First-principles data

HSE06 on r²SCAN geometries run on amorphous InGaZnO4 (cooled at 270 K/ps), O atom (bonded to 3 In and 1 Ga at 1.93 to 2.31 Å), defect-free, quenched sample 8 (remark: such values missed their lab check; a learned potential made the glass) finished: ¹⁷O quadrupole coupling constant (C_Q) = -2.79 MHz